Simulation summary

Formula & Symmetry & Case & Functional & Remark & Result \\
\hline
CB$_4$Cl$_6$O & R3m & - & BEEF-vdW & doubtful & m$_h$* (harmonic average over directions) 4.398 mₑ \\
NaBiS$_2$ (sodium bismuth disulfide) & R3m & - & TM & - & m$_h$* (harmonic average over directions) 0.877 mₑ \\
C$_8$H$_6$ClN & P$\bar{1}$ & - & rVV10 & doubtful & m$_h$* (harmonic average over directions) 7.526 mₑ \\
C$_2$H$_6$Hg & P2$_1$/c & - & HLE17 & doubtful & m$_h$* (harmonic average over directions) 2.827 mₑ \\
Mg4HgPbSe4Te2 & Cm & -3% biaxial strain in the (010) plane & GGA-PBEsol & - & m$_h$* (harmonic average over directions) 1.104 mₑ; E$_{strain}$ 5.129 meV atom⁻¹; average in-plane stress (σ$_{xx}$ + σ$_{yy}$)/2 (tensile > 0) -0.814 GPa \\
ordered PbHg$_3$Se$_2$Te$_{1.5}$S$_{0.5}$ & Fmm2 & - & r²SCAN & doubtful & m$_h$* (harmonic average over directions) 0.343 mₑ \\
ZnMgC & P$\bar{4}$3m & - & r²SCAN & - & m$_h$* (harmonic average over directions) 0.508 mₑ; median optical transition energy 4.855 eV; E − E(F$\bar{4}$3m ordering) 70.95 meV atom⁻¹ \\
Sc$_2$S$_2$Te & Immm & -1.5% biaxial strain in the (001) plane & GGA-PBEsol & - & m$_h$* (harmonic average over directions) 0.234 mₑ; E$_{strain}$ 5.173 meV atom⁻¹; average in-plane stress (σ$_{xx}$ + σ$_{yy}$)/2 (tensile > 0) -2.199 GPa \\